First-principles data

At the LDA level, monoclinic (P21/c) HfO2 with Sc on 18.8% of the cation sites and compensating vacancies on 4.69% of the O sites (stress-free, one quasi-random Hf26Sc6O61 cell) shows a direction-averaged clamped-strain static permittivity of 16.6, a smallest principal component of the clamped static dielectric tensor of 14.3, a second-largest principal static permittivity at constant strain of 17.0 and a largest principal static dielectric constant at fixed strain of 18.4.

At the r2SCAN-D4//ωB97X-D3(BJ) level, the gas-phase ion-pair formation e⁻ + GeCl2(SMe2) → GeCl(SMe2)⁺ + Cl⁻ + e⁻ (remark: not checked against measurements) shows a thermochemical onset at 0 K of 6.80 eV.

At the r2SCAN+rVV10//rev-vdW-DF2 level, Cp adsorbed on Al-terminated Al3Ta(110) (remark: the same calculation in rev-vdW-DF2 missed its lab check) shows a formation energy w.r.t. CH$_{4}$(g) + H$_{2}$(g) of 5.67 eV.

At the r2SCAN level, vacancy-assisted cobalt migration in niobium monocarbide (space group Fm$\bar{3}$m) (on the Nb sublattice, in a pair with one Nb vacancy) (remark: not checked against measurements) shows a solute–vacancy binding enthalpy at 0 K (positive when the pair is bound) of -0.02 eV.

According to r2SCAN, monoclinic HfO$_{2}$ (P21/c) with uncompensated O vacancies on 1.56% of O sites (epitaxially constrained to the polar phase's -2% biaxially strained (001) plane, in its own most stable orientation, Hf$_{32}$O$_{63}$ cell) (remark: not checked against measurements) has a direction-averaged clamped-strain static permittivity of 16.9, an out-of-plane static dielectric constant (constant strain, long axis parallel to the film normal, twofold axis perpendicular to it) of 14.5, a direction-averaged optical permittivity of 4.73, a smallest principal component of the clamped static dielectric tensor of 14.1, a second-largest principal static permittivity at constant strain of 17.8 and a largest principal static dielectric constant at fixed strain of 18.7.

According to PBE0-D3(BJ)//ωB97X-D3(BJ), the dipolar dissociation (DD) channel e⁻ + TaH$_{2}$Cl$_{2}$ → Cl⁻ + [TaH$_{2}$Cl]⁺ + e⁻ (gas phase) (remark: not checked against measurements) has a thermochemical onset at 0 K of 9.23 eV.

At the scalar-relativistic Hartree-Fock level, an isolated pair of neutral Mo and La atoms (lowest electronic state found, relative to the separate atoms) (remark: not checked against measurements) shows a two-body interaction energy at 0.35 Å separation of 8863.6 eV, a two-body interaction energy at 0.4 Å separation of 6110.2 eV, a two-body interaction energy at 0.45 Å separation of 4402.7 eV, a two-body interaction energy at 0.5 Å separation of 3263.0 eV, a two-body interaction energy at 0.6 Å separation of 1857.0 eV and a two-body interaction energy at 0.7 Å separation of 1076.5 eV.

At the r2SCAN level, substitutional chlorine (ClC) in carbon (space group Fd$\bar{3}$m) (net charge: -1, number of unpaired electrons: 2) shows a chlorine–carbon distance for the 2 closest carbon neighbors of 1.73 Å, a Cl–C bond-stretching force constant (2 nearest C neighbours) of 5.6 eV/Å², a d(Cl–C) for the 3rd–4th nearest C atoms of 2.08 Å and a Cl–C bond-stretching force constant k (3rd–4th closest C atoms) of 9.5 eV/Å².

According to ωB97M-V/C-PCM//B3LYP-D4, HF$_{2}$⁻ attack on Ge(SiH$_{3}$)(OH)$_{2}$–H (molecular model of SiGe) in water with rupture of the Ge–H bond (plus 3 explicit H2O, etchant conc. 1 M, proceeding associatively) (remark: this method missed its lab check) has a ΔG(separated reactants → reactant complex) at 25 °C of 16.5 kJ/mol, an activation free energy ΔG‡ from the isolated reactants to TS1 at 25 °C (H transfer with formation of the Ge-F bond) of 49.9 kJ/mol, a Gibbs free energy of the intermediate (adduct) relative to the separated reactants at 25 °C of 31.8 kJ/mol, a ΔG(separated reactants → TS2) for Ge–H bond cleavage with transfer of H at 25 °C of 104.9 kJ/mol and a G(product complex) − G(separated reactants) at 25 °C of -25.5 kJ/mol.

According to r2SCAN with a full core hole, an O atom (of a hydroxyl; neighbours Zn at 1.99 Å (which has 4 O), Zn at 2.01 Å (4 O), Zn at 2.02 Å (4 O); H at 0.995 Å; 1.0 Å from the defect) at interstitial H (charge +1; as a hydroxyl; nearest metals Zn at 2.5 Å, Zn at 2.5 Å, Zn at 2.5 Å, Zn at 2.6 Å and Zn at 2.7 Å) in amorphous In-Zn-O with In:Zn = 1:3 (broadened by 1 eV, energy scale aligned to the experimental peak of ZnO) (remark: not checked against measurements; a learned potential made the glass) has an O K-edge absorption cross section at the 1st of 2 peaks of 1.32 Mb and a cross section at the 2nd of 2 maxima in the O K-edge NEXAFS of 0.99 Mb.

At the ωB97X-D3(BJ) level, gaseous SbCl3(OH2)⁺ (doublet, cation of: aquatrichloroantimony) shows a zero point energy (ZPE) of 0.747 eV, a minimum harmonic frequency ω$_{min}$ of 21 cm^-1 and a highest harmonic vibrational frequency of 3870 cm^-1.

According to r2SCAN+rVV10, a free-standing (100) slab of polar orthorhombic (Pca21) ZrO$_{2}$ with 6 cation layers (bare 1×2 slab, polar axis along c) (remark: not checked against measurements) has a γ$_{surf}$ (mean of both faces) of 1.76 J/m2, an excess energy over the monoclinic bulk crystal (space group P21/c) of 507.5 meV per cation, a parent bulk phase energy with the monoclinic (P21/c) bulk set to zero of 34.8 meV per cation and an absolute value of the vacuum-level discontinuity across the film of 0.00 eV.

According to r2SCAN (VASP), Ge-site Ga at the (111) ESF in germanium (space group Fd$\bar{3}$m) (net charge -1 e) (remark: not checked against measurements) has an E$_{seg}$ at the site nearest the fault plane, negative for binding of 0.018 eV and a segregation energy at the lowest-energy site near the fault (negative = bound) of 0.012 eV.

According to LDA, anatase TiO$_{2}$:Ta,N (1 Ta replacing Ti, 1 N replacing O, 8-formula-unit cell) (Cm symmetry, lowest in energy of the configurations tested, zero-stress cell, axes as in ideal anatase (a ≤ b), single domain at constant strain and 0 K) (remark: the same calculation in r2SCAN+rVV10 missed its lab check) has a mean static relative permittivity of 45.4, a static dielectric tensor component ε$_{aa}$ of 50.3, a total (electronic + ionic) dielectric constant along b of 59.5 and a c-axis static κ of 26.3.

According to r2SCAN+rVV10, a 2-atom Pd cluster on bare monoclinic HfO2(-111) (lowest flat-lying form) has a minimum intra-cluster Pd-Pd bond length of 2.65 Å, a distance to the nearest surface O atom of 2.19 Å, a Bader net charge on the supported cluster (positive = electron-deficient) of -0.03 e, a cluster net spin magnetic moment from Hirshfeld analysis of 0.0 Bohr magnetons and a cluster/support interaction energy with the isolated cluster kept at its adsorbed geometry (positive for attraction) of 3.67 eV.

According to PBE0-D3(BJ)/SMD//B3LYP-D4, the aqueous cleavage of the Si-O bond of Si(CH3)3-OSi(OH)3 (a cluster model of a silylated oxide or low-k film) by two HF (3 further explicit waters, etchant at 1 mol/L, its parts already together, direct path with no adduct) (remark: this method missed its lab check) has a ΔG‡ at 25 °C (maximum rise in G from the reactants or any prior minimum) of 96.7 kJ/mol and a lg(k/s⁻¹) per bond from Eyring theory at 25 °C and c(preassociated etchant) = 1 mol/L of -4.2.